La5AgS8 (F-43m)
functional: HSE06
enthalpy of formation: -2.09 eV per atom

HfRuC (P-62m)
functional: r2SCAN
enthalpy of formation: -0.37 eV per atom

Ta2NbRh (P4/mmm)
functional: PBEsol
enthalpy of formation: -0.27 eV per atom

LiMgAs (F-43m)
functional: LDA
enthalpy of formation: -0.77 eV per atom

MgScCu4 (F-43m)
functional: LAK
remark: doubtful: it includes the strain energy of another functional's geometry
enthalpy of formation: -0.18 eV per atom

Mg2Zn4S3Se3 (P2/m)
functional: r2SCAN
enthalpy of formation: -0.89 eV per atom

Sr2HgF6 (Immm)
functional: LDA
remark: doubtful: it includes the strain energy of another functional's geometry
enthalpy of formation: -3.30 eV per atom

CoPt4 (I4/m)
functional: r2SCAN
enthalpy of formation: -0.08 eV per atom

Pb5Au2O8 (I4/mmm)
functional: PBEsol
enthalpy of formation: -0.75 eV per atom

LaScSe2O2 (Aea2)
functional: r2SCAN+D3(BJ)-ATM
enthalpy of formation: -2.67 eV per atom

LaAgTe (P4/nmm)
functional: r2SCAN+SOC
remark: doubtful: it includes the strain energy of another functional's geometry
enthalpy of formation: -1.04 eV per atom

MoVS2Se2 (P3m1)
functional: HSE06+D3(BJ)
enthalpy of formation: -0.95 eV per atom